Relaxed structures from a DFT study of interstitial Ag at the perfect screw dislocation in CdTe (F-43m)

They can include metastable forms and reference structures, such as a clean host or a free molecule. Learned potentials proposed many of the starting structures, and made any amorphous part.

The host after the guest has left (288 Cd and 288 Te atoms), relaxed in r2SCAN:
576
Lattice="24.4714 -22.6404 2.3182 23.7863 22.6404 -2.3204 0 0 18.5481" pbc="T T T"
Cd 17.003 11.703 -0.88
Cd 33.034 11.886 -0.858
Te 17.035 14.522 -0.92
Cd 30.33 8.116 -0.785
Te 27.674 7.12 -0.671
Cd 22.311 7.968 -0.664
Te 30.356 10.943 -0.702
Te 22.334 10.796 -0.649
Cd 24.987 11.794 -0.61
Cd 19.666 15.543 -0.543
Cd 27.643 15.611 -0.489
Te 24.991 14.622 -0.443
Te 27.593 18.437 -0.186
Cd 22.278 19.335 -0.152
Te 19.648 18.337 -0.048
Te 2.262 -0.465 0.301
Cd 4.912 0.517 0.329
Cd 14.452 -3.305 0.49
Te 10.287 -0.426 0.537
Cd 45.032 0.279 0.468
Te 4.892 3.346 0.584
Te 42.325 -0.647 0.79
Cd 7.557 4.298 0.765
Te 7.577 7.135 0.809
Cd 39.773 4.204 0.875
Te 39.743 7.05 1.046
Cd 36.193 -7.103 1.073
Te 36.481 -4.244 1.057
Cd 37.066 0.558 1.062
Cd 10.266 8.033 1.068
Te 14.606 -11.78 1.208
Cd 41.612 -3.476 1.162
Te 37.052 3.378 1.163
Cd 12.987 11.751 1.182
Te 12.944 3.252 1.288
Te 15.629 7.003 1.346
Cd 34.382 8.079 1.286
Cd 11.928 -6.944 1.444
Cd 12.912 0.418 1.4
Te 34.378 10.915 1.43
Cd 15.633 4.167 1.521
Cd 31.665 4.362 1.51
Te 31.69 7.184 1.513
Cd 18.301 7.96 1.535
Te 18.315 10.792 1.48
Te 9.256 -7.919 1.647
Te 34.329 -0.233 1.578
Cd 29.002 11.859 1.632
Cd 34.141 -2.987 1.723
Te 20.991 3.232 1.706
Te 29.014 3.365 1.711
Te 23.667 7.046 1.658
Cd 26.324 8.039 1.653
Te 26.344 10.87 1.7
Cd 20.988 11.741 1.661
Te 11.937 -4.109 1.754
Te 18.338 -0.581 1.833
Cd 23.65 4.218 1.758
Te 20.983 14.567 1.793
Te 29.008 14.689 1.81
Cd 20.993 0.405 1.937
Cd 28.991 0.545 1.892
Cd 23.633 15.555 1.882
Cd 6.458 -3.216 2.016
Te 26.361 -0.475 1.992
Te 23.577 18.382 2.188
Cd 26.225 19.365 2.158
Te 23.84 -4.289 2.435
Te 31.788 -4.228 2.435
Cd 26.474 -3.285 2.403
Cd 18.517 -3.361 2.504
Te 6.272 -0.428 2.628
Cd 0.898 0.469 2.639
Te 46.501 -0.517 2.746
Te 29.367 -7.988 2.826
Cd 23.964 -7.113 2.766
Te 15.867 -4.301 2.814
Cd 23.94 -18.472 2.889
Te 21.301 -8.076 2.861
Cd 32.059 -7.088 2.91
Cd 8.916 0.547 2.86
Te 21.283 -19.483 2.988
Te 23.988 -15.622 3.002
Cd 26.654 -14.643 2.992
Te 26.686 -11.797 2.952
Cd 21.314 -10.911 3.002
Cd 29.358 -10.837 3.017
Cd 18.641 -14.683 3.144
Cd 15.936 -7.118 3.13
Cd 41.066 0.463 3.067
Te 8.918 3.371 3.094
Te 18.64 -11.845 3.187
Te 34.755 -11.761 3.224
Te 41.053 3.295 3.229
Cd 37.836 -3.159 3.317
Te 37.508 -8.047 3.419
Te 38.304 -0.379 3.423
Te 11.606 7.066 3.414
Cd 38.414 8.035 3.385
Cd 35.717 4.334 3.499
Te 14.312 10.802 3.526
Cd 13.27 -10.793 3.552
Cd 11.595 4.224 3.572
Te 35.714 7.16 3.605
Cd 14.298 7.965 3.646
Te 13.267 -7.954 3.717
Cd 40.206 -7.102 3.662
Te 40.359 -4.286 3.669
Te 14.292 -0.658 3.843
Te 33.02 3.458 3.823
Cd 30.343 8.108 3.845
Cd 16.979 11.787 3.773
Cd 33.043 11.878 3.771
Te 16.958 14.624 3.778
Cd 32.935 0.654 3.916
Te 16.96 3.191 3.865
Te 19.646 6.998 3.857
Te 30.365 10.936 3.931
Cd 7.891 -7.001 3.992
Cd 19.626 4.164 4.001
Cd 27.662 4.289 4.032
Te 27.684 7.116 3.965
Cd 22.311 7.973 3.967
Te 22.332 10.802 3.979
Cd 24.989 11.794 4.022
Cd 16.939 0.347 4.105
Te 25.009 3.292 4.083
Cd 19.643 15.486 4.119
Cd 27.647 15.611 4.145
Cd 10.462 -3.164 4.201
Te 30.343 -0.414 4.226
Te 24.992 14.624 4.184
Te 7.822 -4.165 4.297
Te 22.365 -0.529 4.279
Cd 25.012 0.468 4.297
Te 27.587 18.436 4.451
Cd 22.264 19.317 4.544
Te 27.834 -4.249 4.736
Cd 22.509 -3.334 4.741
Cd 42.865 -3.349 4.688
Cd 30.442 -3.203 4.735
Te 19.628 18.297 4.652
Te 19.863 -4.316 4.837
Te 2.265 -0.464 4.935
Cd 4.918 0.516 4.966
Te 25.327 -8.035 5.095
Cd 27.993 -7.075 5.124
Cd 14.452 -3.304 5.125
Cd 45.119 0.417 5.098
Te 25.343 -19.339 5.194
Cd 28.008 -18.37 5.221
Cd 19.956 -7.137 5.176
Te 10.284 -0.429 5.175
Te 4.892 3.345 5.218
Cd 19.971 -18.476 5.312
Te 28.028 -15.531 5.313
Cd 22.651 -14.675 5.323
Te 22.666 -11.834 5.318
Cd 25.334 -10.874 5.263
Te 33.465 -7.937 5.284
Te 42.454 -0.564 5.3
Te 19.981 -15.629 5.45
Cd 30.701 -14.573 5.432
Te 30.732 -11.729 5.352
Te 17.288 -8.063 5.441
Cd 7.558 4.295 5.402
Te 7.574 7.132 5.445
Cd 17.298 -10.896 5.515
Cd 33.422 -10.8 5.517
Te 36.456 -4.259 5.616
Cd 39.754 4.272 5.577
Cd 36.185 -7.14 5.728
Te 39.744 7.103 5.703
Cd 10.262 8.025 5.708
Te 14.611 -11.765 5.845
Cd 37.038 0.624 5.764
Te 37.038 3.433 5.826
Cd 12.977 11.731 5.833
Te 12.942 3.249 5.924
Cd 12.909 0.415 6.036
Te 15.626 6.999 5.987
Cd 34.376 8.101 5.95
Cd 11.932 -6.945 6.079
Te 18.315 10.782 6.086
Te 34.378 10.933 6.077
Te 34.323 -0.22 6.241
Cd 15.631 4.163 6.159
Cd 31.662 4.366 6.158
Te 31.69 7.188 6.156
Cd 18.301 7.951 6.154
Te 9.262 -7.926 6.28
Te 20.99 3.234 6.331
Te 23.667 7.046 6.286
Cd 26.326 8.037 6.284
Te 26.348 10.867 6.328
Cd 20.986 11.728 6.299
Cd 29.007 11.855 6.263
Te 11.938 -4.111 6.387
Cd 34.157 -2.973 6.407
Te 29.016 3.361 6.352
Cd 23.649 4.218 6.39
Te 20.995 14.554 6.429
Te 29.013 14.685 6.44
Te 18.336 -0.58 6.467
Cd 29.001 0.541 6.541
Cd 23.643 15.554 6.515
Te 26.369 -0.475 6.632
Cd 20.991 0.407 6.567
Cd 6.454 -3.218 6.652
Cd 26.23 19.367 6.801
Te 23.586 18.375 6.853
Cd 26.504 -3.285 7.041
Te 23.862 -4.282 7.072
Te 31.804 -4.228 7.078
Cd 18.515 -3.359 7.139
Te 6.266 -0.432 7.27
Cd 0.908 0.466 7.281
Cd 23.973 -7.106 7.404
Te 46.51 -0.517 7.372
Cd 23.995 -18.426 7.529
Te 21.309 -8.067 7.498
Te 29.37 -7.98 7.464
Te 15.866 -4.299 7.451
Cd 8.912 0.541 7.5
Te 21.324 -19.385 7.623
Te 24.005 -15.585 7.639
Cd 26.674 -14.622 7.631
Te 26.693 -11.78 7.59
Cd 21.323 -10.901 7.64
Cd 32.065 -7.089 7.568
Cd 29.365 -10.827 7.657
Cd 41.101 0.356 7.672
Te 8.912 3.364 7.732
Cd 18.655 -14.667 7.783
Te 18.648 -11.83 7.824
Cd 15.938 -7.115 7.769
Cd 37.845 -3.193 7.825
Te 41.072 3.222 7.84
Te 34.745 -11.769 7.868
Te 38.335 -0.415 8.028
Te 37.475 -8.068 8.076
Te 11.598 7.054 8.053
Cd 38.409 8.053 8.051
Cd 13.274 -10.788 8.193
Cd 11.591 4.213 8.211
Cd 35.708 4.339 8.182
Te 14.299 10.786 8.177
Te 35.712 7.167 8.261
Cd 14.288 7.954 8.289
Te 13.268 -7.949 8.356
Cd 16.992 11.686 8.419
Cd 33.039 11.884 8.42
Te 17.018 14.505 8.431
Cd 40.148 -7.113 8.46
Te 14.289 -0.661 8.48
Te 16.958 3.185 8.501
Te 33.013 3.461 8.473
Te 19.645 6.985 8.478
Cd 30.336 8.112 8.486
Cd 7.897 -7.006 8.624
Cd 32.947 0.655 8.605
Cd 19.626 4.153 8.631
Te 27.678 7.119 8.602
Cd 22.309 7.961 8.6
Te 22.338 10.789 8.608
Te 30.36 10.94 8.571
Cd 16.937 0.342 8.741
Te 25.003 3.295 8.717
Cd 27.656 4.291 8.668
Cd 24.993 11.785 8.653
Cd 10.465 -3.167 8.835
Te 25.004 14.613 8.811
Cd 19.66 15.506 8.756
Cd 27.654 15.606 8.777
Te 40.167 -4.319 8.921
Te 7.826 -4.17 8.927
Te 22.359 -0.527 8.911
Te 30.353 -0.418 8.874
Cd 25.005 0.47 8.929
Te 27.604 18.432 9.082
Te 19.576 18.299 9.231
Cd 22.208 19.298 9.196
Cd 42.782 -3.285 9.284
Te 27.858 -4.242 9.378
Cd 22.507 -3.333 9.367
Cd 30.477 -3.206 9.398
Te 19.863 -4.316 9.471
Te 2.259 -0.465 9.584
Cd 4.912 0.512 9.61
Te 25.332 -8.03 9.734
Cd 45.15 0.414 9.737
Te 25.353 -19.341 9.836
Cd 19.957 -7.135 9.813
Cd 27.999 -7.069 9.766
Cd 14.451 -3.306 9.763
Te 10.279 -0.434 9.814
Cd 28.017 -18.371 9.861
Cd 25.337 -10.869 9.904
Te 33.446 -7.947 9.935
Te 4.89 3.342 9.86
Cd 19.966 -18.469 9.963
Te 28.029 -15.533 9.952
Cd 22.654 -14.671 9.965
Te 22.668 -11.829 9.957
Te 30.725 -11.733 9.992
Te 42.473 -0.532 9.95
Cd 7.555 4.29 10.041
Te 19.981 -15.624 10.091
Cd 30.701 -14.576 10.071
Te 17.29 -8.061 10.079
Te 7.57 7.126 10.084
Cd 17.301 -10.894 10.156
Cd 33.412 -10.803 10.163
Te 36.36 -4.261 10.165
Cd 39.781 4.221 10.197
Te 39.751 7.062 10.334
Cd 10.258 8.019 10.347
Cd 36.16 -7.11 10.385
Te 14.611 -11.752 10.493
Cd 37.138 0.571 10.457
Te 37.065 3.386 10.463
Cd 12.958 11.769 10.469
Te 12.937 3.241 10.564
Te 15.623 6.982 10.625
Cd 34.371 8.098 10.605
Cd 11.932 -6.946 10.719
Cd 12.904 0.408 10.675
Te 18.336 10.721 10.731
Te 34.374 10.931 10.722
Cd 15.627 4.15 10.798
Cd 31.653 4.372 10.804
Te 31.682 7.193 10.797
Cd 18.309 7.9 10.795
Te 9.259 -7.921 10.922
Te 34.367 -0.183 10.909
Te 23.66 7.046 10.927
Cd 26.319 8.039 10.923
Cd 20.99 11.715 10.928
Cd 28.999 11.857 10.902
Te 11.937 -4.112 11.025
Te 20.986 3.232 10.968
Te 29.007 3.363 10.988
Cd 23.645 4.218 11.028
Te 26.34 10.868 10.971
Te 21.014 14.532 11.047
Te 18.335 -0.583 11.104
Te 29.008 14.686 11.082
Cd 23.65 15.542 11.141
Cd 34.213 -2.924 11.192
Cd 20.989 0.404 11.203
Cd 28.988 0.543 11.175
Cd 6.466 -3.219 11.284
Te 26.356 -0.474 11.264
Cd 38.859 -3.586 11.432
Cd 26.242 19.37 11.426
Te 23.613 18.359 11.454
Te 23.847 -4.286 11.703
Te 31.831 -4.212 11.747
Cd 26.485 -3.286 11.661
Cd 18.515 -3.362 11.775
Te 6.262 -0.435 11.912
Cd 0.883 0.45 11.932
Cd 23.967 -7.109 12.04
Te 46.487 -0.533 12.031
Te 21.305 -8.071 12.135
Te 29.373 -7.974 12.106
Te 15.866 -4.302 12.088
Cd 8.906 0.539 12.139
Cd 24 -18.424 12.169
Te 26.695 -11.778 12.229
Cd 32.069 -7.078 12.227
Te 21.331 -19.387 12.26
Te 24.007 -15.584 12.279
Cd 26.676 -14.62 12.27
Cd 21.319 -10.906 12.279
Cd 29.367 -10.821 12.299
Cd 43.76 4.149 12.29
Cd 18.651 -14.675 12.428
Cd 15.937 -7.118 12.408
Cd 41.045 0.335 12.366
Te 8.908 3.362 12.372
Te 18.645 -11.838 12.464
Te 34.739 -11.78 12.504
Te 41.084 3.197 12.481
Te 38.416 -0.732 12.554
Te 37.471 -8.05 12.718
Te 11.595 7.048 12.691
Cd 38.416 8.018 12.683
Cd 13.27 -10.787 12.843
Cd 11.588 4.208 12.85
Cd 35.731 4.303 12.821
Te 14.301 10.777 12.795
Te 35.718 7.134 12.897
Cd 14.284 7.95 12.921
Te 13.266 -7.949 12.999
Cd 40.213 -7.159 13.068
Te 14.29 -0.663 13.118
Te 16.959 3.18 13.141
Te 33.013 3.472 13.111
Te 19.649 6.974 13.133
Cd 30.327 8.116 13.125
Cd 17.007 11.64 13.053
Cd 33.031 11.887 13.059
Te 17.069 14.429 13.051
Cd 32.934 0.669 13.243
Te 27.67 7.119 13.24
Cd 22.307 7.968 13.243
Te 30.353 10.943 13.21
Cd 7.891 -7.003 13.265
Cd 19.629 4.144 13.276
Cd 27.651 4.291 13.307
Te 22.331 10.796 13.256
Cd 24.985 11.796 13.295
Cd 19.68 15.566 13.341
Cd 16.938 0.338 13.379
Te 24.998 3.293 13.356
Cd 27.642 15.608 13.417
Cd 10.467 -3.166 13.474
Te 30.336 -0.41 13.505
Te 24.991 14.622 13.462
Te 7.828 -4.167 13.567
Te 22.355 -0.529 13.55
Cd 25.001 0.468 13.567
Te 40.034 -4.476 13.715
Te 27.603 18.434 13.718
Cd 22.144 19.205 13.759
Te 27.813 -4.253 14.005
Cd 42.67 -3.566 13.995
Cd 22.504 -3.335 14.005
Cd 30.418 -3.202 14.008
Te 19.563 18.263 13.962
Te 19.859 -4.321 14.109
Te 2.248 -0.467 14.231
Cd 4.9 0.513 14.249
Te 25.32 -8.039 14.372
Cd 27.987 -7.078 14.402
Cd 14.451 -3.307 14.401
Te 10.284 -0.431 14.449
Cd 45.066 0.352 14.403
Te 25.344 -19.352 14.477
Cd 28.006 -18.376 14.501
Cd 25.329 -10.878 14.542
Cd 19.953 -7.141 14.451
Te 4.886 3.343 14.5
Te 28.028 -15.536 14.59
Cd 22.647 -14.682 14.606
Te 22.661 -11.84 14.596
Te 30.732 -11.731 14.629
Te 33.484 -7.932 14.568
Te 42.431 -0.681 14.588
Te 19.978 -15.643 14.731
Cd 30.7 -14.574 14.708
Te 17.286 -8.072 14.718
Cd 7.551 4.295 14.679
Te 7.572 7.131 14.721
Cd 17.296 -10.905 14.796
Cd 33.419 -10.784 14.793
Te 36.423 -4.159 14.817
Cd 39.759 4.16 14.835
Cd 37.128 0.35 14.905
Cd 36.184 -6.95 15.009
Te 39.739 7.011 14.972
Cd 10.26 8.03 14.98
Te 14.61 -11.781 15.128
Te 37.07 3.222 15.052
Cd 12.979 11.773 15.083
Te 12.94 3.242 15.201
Cd 34.372 8.094 15.227
Cd 12.909 0.41 15.313
Te 15.626 6.986 15.26
Cd 11.927 -6.943 15.359
Cd 15.629 4.154 15.435
Cd 31.648 4.376 15.437
Te 31.68 7.197 15.432
Cd 18.313 7.901 15.448
Te 18.347 10.72 15.388
Te 34.373 10.926 15.353
Te 34.344 -0.293 15.493
Cd 28.995 11.86 15.543
Te 9.255 -7.918 15.562
Te 20.986 3.233 15.616
Te 29.005 3.363 15.625
Te 23.66 7.047 15.567
Cd 26.317 8.042 15.563
Te 26.337 10.872 15.61
Cd 20.994 11.741 15.579
Te 11.937 -4.109 15.666
Cd 34.115 -3.076 15.7
Te 18.336 -0.583 15.743
Cd 23.645 4.218 15.668
Te 20.996 14.554 15.694
Te 29.003 14.69 15.721
Cd 20.99 0.405 15.845
Cd 28.981 0.541 15.811
Cd 23.631 15.551 15.799
Cd 6.465 -3.217 15.923
Te 26.352 -0.477 15.904
Te 23.604 18.378 16.073
Cd 26.239 19.365 16.063
Te 23.839 -4.292 16.342
Cd 26.475 -3.289 16.303
Te 31.719 -4.242 16.372
Cd 18.515 -3.363 16.413
Te 6.27 -0.431 16.542
Cd 0.836 0.435 16.572
Te 29.355 -7.998 16.74
Cd 23.96 -7.116 16.679
Te 15.866 -4.302 16.726
Te 46.462 -0.593 16.668
Cd 23.973 -18.453 16.808
Te 21.298 -8.083 16.773
Cd 32.046 -7.09 16.821
Cd 8.914 0.546 16.772
Te 21.312 -19.435 16.908
Te 23.995 -15.609 16.917
Cd 26.662 -14.638 16.906
Te 26.683 -11.796 16.866
Cd 21.308 -10.919 16.917
Cd 29.355 -10.842 16.932
Cd 43.723 4.121 16.922
Cd 15.934 -7.119 17.043
Cd 41.058 0.208 16.966
Te 8.915 3.37 17.006
Cd 18.634 -14.706 17.066
Te 18.637 -11.863 17.101
Te 34.752 -11.767 17.135
Cd 37.854 -3.414 17.149
Te 41.064 3.117 17.116
Te 37.498 -8.038 17.315
Te 38.298 -0.553 17.306
Te 11.603 7.062 17.324
Cd 38.406 8.02 17.298
Te 40.444 -4.339 17.391
Cd 35.743 4.258 17.368
Te 14.31 10.799 17.426
Cd 13.269 -10.793 17.468
Cd 11.593 4.221 17.484
Te 35.72 7.101 17.502
Te 13.265 -7.954 17.631
Cd 40.2 -7.094 17.606
Cd 14.293 7.966 17.552
Te 33.024 3.452 17.726
Te 14.293 -0.661 17.757
Cd 32.952 0.647 17.797
Te 16.961 3.185 17.779
Te 19.647 6.986 17.79
Cd 7.886 -6.999 17.904
Cd 19.629 4.155 17.922
Cd 27.653 4.292 17.943
Cd 16.941 0.342 18.018
Te 25.001 3.293 17.994
Cd 10.464 -3.163 18.114
Te 30.347 -0.408 18.136
Te 7.824 -4.164 18.208
Te 22.357 -0.53 18.19
Cd 25.002 0.468 18.207
Cd 22.502 -3.336 18.645
Te 19.858 -4.321 18.747
Te 27.801 -4.256 18.652
Cd 30.399 -3.194 18.659
Te 25.318 -8.046 19.009
Cd 27.984 -7.082 19.036
Te 25.331 -19.365 19.117
Cd 27.993 -18.384 19.139
Cd 19.95 -7.142 19.087
Te 28.023 -15.543 19.227
Cd 22.636 -14.697 19.24
Te 22.656 -11.853 19.232
Cd 25.323 -10.885 19.178
Te 33.47 -7.934 19.188
Cd 30.696 -14.578 19.345
Te 30.732 -11.734 19.264
Te 19.968 -15.668 19.369
Cd 17.293 -10.907 19.426
Cd 33.421 -10.792 19.422
Te 17.284 -8.073 19.352
